compound; space group; method; result; expt.
RbIn3Sn; I4mm; r2SCAN; "crystal density 5.74 g cm⁻³; energy relative to the most stable decomposition products -9 meV atom⁻¹; atomisation energy per atom 2.49 eV atom⁻¹; density of states at the Fermi level 0.22 per eV per atom"; -
Nb2CS; R3m, no. 160; r2SCAN; "crystal density 7.00 g cm⁻³; atomisation energy per atom 6.73 eV atom⁻¹; density of states at the Fermi level 0.472 per eV per atom"; -
YNiSb2; P4/nmm, no. 129; r2SCAN; "crystal density 7.22 g cm⁻³; energy relative to the most stable decomposition products 74 meV atom⁻¹; atomisation energy per atom 4.21 eV atom⁻¹; density of states at the Fermi level 0.55 per eV per atom"; -
Li4ScTaO6; Immm, no. 71; r2SCAN; "crystal density 4.79 g cm⁻³; energy relative to the most stable decomposition products 26 meV atom⁻¹; atomisation energy per atom 5.81 eV atom⁻¹"; -
NaOH; Pbcm; r2SCAN; "crystal density 2.34 g cm⁻³; energy relative to the most stable decomposition products -135 meV atom⁻¹; atomisation energy per atom 3.52 eV atom⁻¹"; NaOH (Cmcm): density = 2.03 g/cm³, cohesive energy = 999.75 kJ/mol (enthalpy of atomisation at 298 K)
BaRhPbBi; Cmcm, no. 63; r²SCAN+rVV10; "crystal density 9.30 g cm⁻³; energy relative to the most stable decomposition products 33 meV atom⁻¹; atomisation energy per atom 4.02 eV atom⁻¹; density of states at the Fermi level 0.47 per eV per atom"; -
BaRhPdPt3; P-6m2, no. 187; r2SCAN; "crystal density 13.61 g cm⁻³; energy relative to the most stable decomposition products 65 meV atom⁻¹; atomisation energy per atom 5.22 eV atom⁻¹; density of states at the Fermi level 0.79 per eV per atom"; -
SrZnI4; I-42m, no. 121; r²SCAN+rVV10; "crystal density 4.66 g cm⁻³; energy relative to the most stable decomposition products 47 meV atom⁻¹; atomisation energy per atom 2.83 eV atom⁻¹"; -